crystal & case & theory & WBI of the forming Hf–F bond \\
\hline
the first transition state in the aqueous cleavage of the Hf-O bond of Hf(OH)3-OTi(OH)3 (a cluster model of doped or mixed HfO2) by F⁻ & 3 further explicit waters, etchant at 1 mol/L, a path on which the metal first binds the new group; at this point: Hf-F forms & ωB97M-V/SMD//B3LYP-D4 & 0.12 \\